Calculated properties

crystal & symmetry & method & remark & formation energy per atom [eV atom⁻¹] \\
\hline
SnZnCu$_2$O$_4$ & P-3m1 & revTPSS & doubtful: it includes the strain energy of another functional's geometry & -0.78 \\
Mn$_2$K$_2$RbF$_7$ & I4/mmm & PBE+U & - & -3.02 \\